crystal  symmetry  case  method  Co magnetic moment in the lowest-energy configuration [Bohr magnetons]  ΔV_rel (ground state) [Å³]  d_min(Co-Al) in the lowest-energy configuration [Å]  d_min(Co-Ta) in the lowest-energy configuration [Å]
Ta₂AlC  P6₃/mmc  cobalt diffusing interstitially  r2SCAN  0.0  7.0  2.17  2.80